First-principles data

Calculations on RhMo3 [#225] with HSE06 yield a calculated band gap of 0.00 eV. With HSE06, we obtain for ZnAg2SiS4 [#82] a calculated band gap of 2.86 eV. In experiments on ZnAg2SiS4 (Pc), the optical gap is 3.28 eV. Calculations on RuLa2Ca2 [#123] with r2SCAN+rVV10 yield a calculated band gap of 0.00 eV. Calculations on SrSbBiO6 [#149] (+1.5% uniaxial strain parallel to [11-20]) with r2SCAN0 yield a calculated band gap of 4.22 eV.